Simulation summary

Within PBEsol, the La-Ru-Ni compound La₄RuNi₃ (space group Pmm2) is found to have a lowest q = 0 optical phonon frequency ν_opt (minus sign if imaginary) of 34.11 1/cm.

Within r2SCAN, the strontium molybdenum silver oxide Sr₂MoAgO₆ (space group C2/m) is found to have a mean density of states in a window of roughly ±0.2 eV centred on EF of 0.366 states/eV per atom.

Hf2O3 (space group C2/m) (+0.75% uniaxial strain along [010]) was studied in PBEsol, where its mean density of states in a window of roughly ±0.2 eV centred on EF equals 0.368 states/eV per atom, its total energy per atom referenced to zero strain equals 0.465 meV per atom and its uniaxial stress (+ tensile, − compressive) equals 1.419 GPa.

Within LAK, the scandium indium gallium nitride Sc₉In₂GaN₃ (space group P3̄m1) (same cell size and shape as Ti₉In₂GaN₃) is found to have a mean density of states in a window of roughly ±0.4 eV centred on EF of 0.362 states/eV per atom.

CrPtF6 (space group P-1) was studied in HSE06, where its calculated bandgap energy equals 2.78 eV.

Within r2SCAN, IrSn4 (space group Ccce) (+2% uniaxial strain along [001]) is found to have a uniaxial stress (+ tensile, − compressive) of 2.307 GPa.

Within LDA, RhBaO₆I (space group P312) (15 GPa) is found to have an orientationally averaged effective hole mass (harmonic average) of 3.613 mₑ.

Within r2SCAN, BaCa2Al (space group Cmcm) is found to have a mass density of 2.524 g cm⁻³, an average nearest-neighbor distance of 3.317 Å, a lattice parameter along the a axis of 5.355 Å, a lattice parameter b of 13.18 Å, a cell length c of 9.118 Å and a mean distance between the aluminum site and the 6 closest atoms of 3.277 Å.